Calculations on the electron-induced ionization and fragmentation of an isolated In(OAc) molecule into atomic indium and a rearranged OAc⁺ ion (2 outgoing electrons) with CCSD(T)//ωB97X-D3(BJ) (remark: not checked against measurements) yield an E$_{th}$ (thermochemical, 0 K) of 12.09 eV. With harmonic transition-state theory on r2SCAN+rVV10//rev-vdW-DF2, we obtain for the surface reaction Ta(NH$_3$)Cl(a) → Ta(NH$_2$)Cl(a) + H(a) on the N termination of ε-TaN(10$\bar{1}$1) (remark: the same calculation in rev-vdW-DF2 missed its lab check on barriers) a log10 of the rate constant of the forward reaction in s⁻¹ at 200 °C of 7.6, a log10 of the rate constant of the forward reaction in s⁻¹ at 300 °C of 8.3, a log10 of the rate constant of the forward reaction in s⁻¹ at 400 °C of 8.9 and a log10 of the reverse rate constant in s⁻¹ at 300 °C, per site at unit coverages of -6.1. Calculations on H2O adsorbed on amorphous Si3N4 with 4.3 F and 4.3 NH per nm² (coverage 0.86 per nm², reacted: split into OH (on Si) and H (on N), 1 O-H bond opened) with HSE06-D3//r2SCAN+rVV10 (remark: not checked against measurements; one small patch, and a learned potential made the glass; the surface is metastable, as it has a lower form; other products may be lower) yield a reactive adsorption energy relative to the gas-phase molecule (negative = exothermic) of -1.58 eV. Calculations on the reaction Al(OCH3)* + F* + Si(CH3)3(OCH3)(g) → Al(OCH3)2* + SiF(CH3)3(g) at a top Al atom (originally bonded to 2 O and 2 F) on a-Al$_2$O$_3$ with 7.2 F/nm² (1.11 nm² surface cell) with HSE06-D3(BJ)//r2SCAN+rVV10 (remark: not checked against measurements; one patch of a glass that a learned potential made; the surface is metastable, as it has a lower form) yield a reaction energy ΔE for taking up the ligand of -0.02 eV. Calculations on an O atom (bonded to 1 In, 1 Ga and 2 Zn; 3.62 Å from the defect) at interstitial H (charge +1; as a hydroxyl; nearest metals Zn at 2.5 Å, Zn at 2.5 Å, In at 2.7 Å, Zn at 2.7 Å and In at 3.0 Å) in amorphous In-Ga-Zn oxide (In:Ga:Zn = 2:1:3) with DFT-r2SCAN (remark: not checked against measurements; a learned potential made the glass; without the cell's charged background, about 0.2 eV higher per unit of positive charge; with the core hole its sign may differ) yield an initial-state O 1s binding energy relative to the average for oxygen in the defect-free film of 0.37 eV and an initial-state oxygen 1s core-electron binding energy minus that of the same atom without the defect of 0.07 eV. Calculations on the etch step (*NH)(*O)SiF2 + HCl(g) → (*O)SiClF2···*NH2 (HCl adding across the Si-N back bond; once the site has reacted with 1 HF) on a-Si$_2$N$_2$O slab carrying 1.7 NH$_2$, 3.4 OH and 3.4 NH per nm² of surface (Si–F = 1.58/1.60 Å, Si–O = 1.62 Å and Si–N = 1.68 Å at the reacting Si before the step, 1.18 nm² supercell) with r2SCAN+rVV10 (remark: one patch of a glass that a learned potential made; one site of one small amorphous model; other bonds change too; the saddle covers only a later part of the step; the surface is metastable, as it has a lower form) yield a Si-Cl distance at the transition state (a bond that the reaction forms) of 2.72 Å, a N-H distance at the transition state (a bond that the reaction forms) of 1.02 Å and a scissile Cl–H bond length in the transition structure of 2.33 angstrom. Calculations on the reaction Ti(N(CH3)2)4(g) + Al(CH3)3(g) + 7/2 H2(g) → TiAl(s) + 4 HN(CH3)2(g) + 3 CH4(g) with ωB97M-V with measured sublimation enthalpies and rev-vdW-DF2's formation energy of the solid (remark: this method missed its lab check) yield a reaction enthalpy ΔH at T = 298 K of -1.46 eV. Calculations on the gas-phase ion-pair formation e⁻ + Ir(acac) → Ir⁺ + acac⁻ + e⁻ (acac: acetylacetonato) with PBE0-D3(BJ)//ωB97X-D3(BJ) (remark: not checked against measurements; includes a large, rough spin-orbit shift; a ground state's spin is unsure) yield an E$_{th}$ (thermochemical, 0 K) of 9.32 eV. With DFT-r2SCAN, we obtain for the O$_\text{i}$–Al$_\text{Zn}$ pair in InGaZnO$_4$ in P2/m (row-ordered Ga/Zn, charge state -1, at the O site coordinated by 2 Ga (1.89–1.90 Å) and 2 Zn (1.99–2.34 Å)) (remark: such values missed their lab check) an initial-state O 1s BE shift vs. pristine bulk (one atom, 1.2 Å from defect center) of -1.78 eV, an initial-state O 1s BE shift vs. pristine bulk (one atom, 1.3 Å from defect center) of -2.18 eV, an initial-state O 1s BE shift vs. pristine bulk (one atom at 2.4 Å from the defect center, lower-valued of 2 distinct environments there) of -0.50 eV, an O 1s BE(defective) − BE(pristine), initial state only, single atom, higher-valued of 2 kinds of site at 2.4 Å from the defect centre of -0.22 eV, an initial-state O 1s BE shift vs. pristine bulk (one atom at 2.7 Å from the defect center, lower-valued of 2 distinct environments there) of -0.91 eV and an O 1s BE(defective) − BE(pristine), initial state only, single atom, higher-valued of 2 kinds of site at 2.7 Å from the defect centre of -0.67 eV. With r2SCAN+rVV10 on rescaled rev-vdW-DF2 geometries, we obtain for one Zn atom in Mo(111) (substitutional site, top surface layer) (remark: the same calculation in rev-vdW-DF2 missed its lab check on pure metals) a substitution energy of Zn for Mo relative to bulk Zn and bulk Mo of -0.78 eV and an energy of segregation from the corresponding site 5.2 Å deep to this site (negative if favorable) of -1.75 eV. With transition-state theory on optB88-vdW//r2SCAN+rVV10, we obtain for trimethoxy(propyl)silane adsorbed on methylated amorphous SiO2 (a model of SiOCH), with 2.8 Si-CH3 and 1.4 OH per nm² (1.45 nm² cell, gas at 10 Pa) (remark: not checked against measurements; one patch of a glass that a learned potential made; the slab may have a lower form) a common logarithm of the fraction of sites occupied by the intact molecule at equilibrium at 250 °C, disregarding reactions of -4.2. With r2SCAN+rVV10//rev-vdW-DF2, we obtain for ring fragment cyclo[C(C(C)(CH$_2$))CCHC(CH$_2$)CHCH] adsorbed on the Ru(10$\bar{1}$5) facet (remark: the same calculation in rev-vdW-DF2 missed its lab check) a formation energy ΔE$_f$ with respect to gaseous CH$_4$ and H$_2$ of 8.68 eV. Calculations on Sr-substituted Zn$_{0.67}$Mg$_{0.33}$O in the rocksalt structure (Sr cation-site fraction 8.33%) (fully relaxed Zn$_{28}$Mg$_{16}$Sr$_4$O$_{48}$ supercell, one special quasi-random structure) with r2SCAN+rVV10 yield an effective coordination of Zn atoms of 5.7, a mean bond distance of Zn to its bonded neighbours of 2.138 angstrom, an effective coordination of Mg atoms of 5.8, a mean bond distance of Mg to its bonded neighbours of 2.112 angstrom, an effective coordination of Sr atoms of 6.0 and a mean bond distance of Sr to its bonded neighbours of 2.358 angstrom. Calculations on Al(CH$_3$)$_3$F(ads) → Al(CH$_3$)$_3$(ads) + F(ads) on Al-terminated Al$_3$Ta(110) with optB88-vdW//rev-vdW-DF2 (remark: the same calculation in rev-vdW-DF2 missed its lab check; only an estimate, as no saddle converged) yield an energy barrier for the surface reaction from the adsorbed initial state of 0.68 eV. Calculations on wurtzite Al$_{0.67}$Sc$_{0.33}$N alloyed with La at 8.33% of the cation sites ((0001)-oriented film at -3% biaxial strain, single Al$_{28}$Sc$_{16}$La$_4$N$_{48}$ special quasirandom structure) with r2SCAN+rVV10 yield a crystallographic density of 3.935 g/cm^3, an effective frequency of polar phonons polarised perpendicular to c of 548 1/cm and an ω$_{eff}$,∥ of the polar phonons (∥ c) of 475 1/cm. With B2GP-PLYP-D3(BJ)//ωB97X-D3(BJ), we obtain for the gas-phase dissociative ionization e⁻ + WO(OMe)2 → W(OMe)2 + O⁺ + 2 e⁻ (remark: not checked against measurements; a ground state's spin is unsure) an E$_{th}$ (thermochemical, 0 K) of 21.21 eV. With BEEF-vdW on rescaled rev-vdW-DF2 geometries, we obtain for O_Al in RuAl(110) (Al/Ru-terminated, site depth 2.1 Å) (O does not stay on-site when relaxed) (remark: the same calculation in rev-vdW-DF2 missed its lab check on pure metals) a substitutional formation energy E$_f$ (μ_O from gaseous H$_2$O minus H$_2$, μ_Al from bulk solid Al) of 4.67 eV and an energy of segregation from the corresponding site 4.2 Å deep to this site (negative if favorable) of -0.08 eV. With PBEsol ΔSCF on r2SCAN+rVV10 geometries, we obtain for a C atom (in C5HF6O2; bonded to 3 F and C; one of 2 alike) of reacted hexafluoroacetylacetone (enol) (split into C5HF6O2 (on Hf) and H (on O)) on hydroxylated ($\bar{1}$11) surface of monoclinic HfO$_2$ with 2.3 terminal and 2.3 bridging OH groups per nm² (0.76 nm⁻² coverage) (remark: its lab check passed, but had no case like this; other products may be lower) a BE(C 1s) relative to E$_{vac}$ of the surface prior to adsorption (single-line experimental calibration) of 297.30 eV. With DFT-r2SCAN, we obtain for Fe on Ga's site next to S on N's site in wurtzite GaN in P63mc (charge +1, C3v symmetry, local vibrational mode: the 2nd highest of 2, 2-fold degenerate, in a phonon gap) (remark: its lab check passed, but had no case like this) a Δω$_{harm}$ (³²S → ³⁴S, defect S atom) of -8.9 1/cm. Calculations on a Ga atom (bonded to 4 O; 3.08 Å from the defect) at interstitial H (charge -1; as a hydroxyl; nearest metals Zn at 2.5 Å, In at 2.8 Å, In at 2.8 Å, Ga at 3.0 Å and Ga at 3.1 Å) in amorphous indium gallium zinc oxide with an atomic ratio of In:Ga:Zn = 4:1:1 with HSE06 on r2SCAN geometries (remark: such values missed their lab check; a learned potential made the glass; it may ionize in a larger cell; metals trap two of the electrons, and in HSE06 such forms are almost never as stable as charge +1) yield a NQCC C_Q for Ga-71 of -15.3 MHz. Calculations on NbCl$_2$(ads) → NbCl(ads) + Cl(ads) on Si-terminated NbSi$_2$(10$\bar{1}$2) with harmonic transition-state theory on RPBE//rev-vdW-DF2 (remark: the surface itself rearranges; the saddle has no imaginary mode on a rigid slab) yield a log10 of the rate constant of the forward reaction in s⁻¹ at 200 °C of 13.0, a log10 of the rate constant of the forward reaction in s⁻¹ at 300 °C of 13.1 and a log10 of the rate constant of the forward reaction in s⁻¹ at 400 °C of 13.1. Calculations on N$_\text{i}$ migration in Ni$_3$Si in Pm$\bar{3}$m (at the highest-energy saddle point for 3D diffusion, N coordinated by 1 Si and 3 Ni) with DFT-r2SCAN yield a shortest nitrogen-silicon distance of 1.69 angstrom, a shortest nitrogen-nickel distance of 1.77 angstrom, a distance from N to the nearest ideal Si lattice site of 1.25 angstrom and a jump length λ of the nitrogen atom of 1.19 angstrom. With r2SCAN with half a core hole, we obtain for an O atom (neighbours Ga at 1.80 Å (which has 4 O), In at 2.16 Å (6 O), In at 2.18 Å (5 O); 2.98 Å from the defect) at an O vacancy (charge +2; the missing O was bonded to 2 In and 1 Ga; nearest metals In at 2.5 Å, In at 2.6 Å, Ga at 2.9 Å, Ga at 3.1 Å and In at 3.5 Å) in amorphous oxide of In and Ga in the atomic ratio 3:1 (remark: such values missed their lab check; a learned potential made the glass) an oxygen K-edge absorption threshold shift ΔE relative to the same atom in the absence of the defect of -0.19 eV and a centre-of-gravity shift of the O K-edge absorption spectrum with respect to the same atom in the defect-free cell of 0.15 eV. With DFT-r2SCAN, we obtain for a surface Al vacancy on Al/Ru-terminated Ru$_2$Al$_3$(110) (Os$_2$Al$_3$ structure) (ideal truncation of the bulk crystal) (remark: not checked against measurements; its lowest form is Ru vacancy plus Ru on Al's site; this ideal face wouldn't be stable in equilibrium; uses lower magnetic states in which it wasn't relaxed) an attempt frequency ν$_0$ (Vineyard) along [$\bar{1}$10] of 19 THz and a magnitude of the imaginary mode frequency at the saddle point for the hop along [$\bar{1}$10] of 2.4 THz. Calculations on randomly located oxygen interstitial defects (O_i) in PtSi in Pnma (defect-to-lattice-site ratio 6.0:100) with LDA on PBEsol geometries (remark: the perfect host distorts too; many defects may have changed form on relaxing) yield a g(E$_F$), electronic density of states per atom at the Fermi level of 0.24 states/(eV atom). Calculations on a surface Zr atom (bonded to 6 O, and to F of the adsorbate; 1.3 Å below the adsorbate-free surface's top heavy atom) beside reacted HF (split into F (on Zr) and H (on O)) on clean m-ZrO$_2$($\bar{1}$11) (0.75 nm⁻² coverage) with r2SCAN on r2SCAN+rVV10 geometries (remark: other products may be lower) yield a Zr Bader charge (ground state) of 2.68 e and a net Bader charge of the core-ionized zirconium atom, core-hole charge included of 2.73 e. With PBEsol on HSE06 geometries, we obtain for an O vacancy with added H (charge +3; 0.3 Å into the amorphous HfO2 from the interface; nearest its centre are H at 0.0 Å, O at 1.0 Å and O at 1.9 Å) in a stack of a-HfO$_2$/a-In$_3$GaZn$_2$O$_8$ stack (remark: atoms' shifts narrowly missed their lab check; one small model of the interface; includes a wider rearrangement of the stack; atoms move off their sites; the passivant doesn't stay bonded at the defect) a defect-induced initial-state In 3d core-level shift for one atom 3.2 Å from the defect center of 0.49 eV, a defect-induced ΔE$_B$(O 1s) (initial state, one atom 3.4 Å from the defect center, lower of 2 distinct values there) of 0.41 eV, an initial-state O 1s BE shift due to the defect for the atom with the higher of 2 distinct values 3.4 Å from its center of 0.68 eV and a defect-induced initial-state O 1s core-level shift for one atom 3.5 Å from the defect center of 0.50 eV. With B3LYP-D4/C-PCM, we obtain for Si–O scission in SiO$_2$ by F⁻(aq) with NH$_4$⁺(aq) (cluster model: SiF$_3$-OSiH$_3$) (3 additional explicit water molecules, 1 M preassociated etchant, associative pathway) (remark: this method missed its lab check) a Gibbs free energy increase at 25 °C between the two points that define the ωB97M-V barrier of 31.3 kJ/mol. With DFT-r2SCAN, we obtain for vacancy-mediated migration of Mg in NiAl in Pm$\bar{3}$m (substituting for Ni, as a complex with a vacant Ni site) a magnesium Bader net charge in the minimum-energy state of 1.56 e, a magnetic moment of the magnesium atom in the minimum-energy configuration of 0.0 μB, a relaxation volume Ω$_{rel}$ of the lowest-energy state of 6.0 Å^3, a nearest magnesium-aluminum separation in the lowest-energy state of 2.60 angstrom and a nearest magnesium-nickel separation in the lowest-energy state of 2.82 angstrom. Calculations on Rh4Al13 in C2/m with rev-vdW-DF2 yield a cell volume per atom of 16 Å³/atom. Calculations on the etch step *Sr + *OH + HCl(g) → *Sr-Cl + H2O(g) (HCl turning OH into H2O, with its Cl going to Sr) on hydroxylated tetragonal SrTiO3(001), SrO-ended, with 3.3 OH that bridge two Sr and 3.3 lattice OH per nm² (1.21 nm² cell) with rev-vdW-DF2//r2SCAN+rVV10 (remark: not checked against measurements; a better way to the gas may need less; no saddle was found; the surface is metastable, as it has a lower form) yield an overall activation energy with desorption included, taken as the largest climb from any state to a later one of 1.13 eV. With r2SCAN+rVV10, we obtain for the reaction Hf* + 4 F* + 2 Ga(NMe2)3(g) → Hf vacancy + HfF2(NMe2)2(g) + 2 GaF(NMe2)2(g) at a top Hf atom (originally bonded to already come out onto the surface, 6.3 Å from its site, and has 6 F) on fluorinated monoclinic HfO2(-111), with 18.3 F per nm² (in a rebuilt form of the surface, 1.31 nm² cell) (remark: this method missed its lab check on which materials etch; the surface has many rebuilt forms, and lower ones may exist; the surface is metastable, as it has a lower form) a net reaction energy per atom removed of 3.64 eV.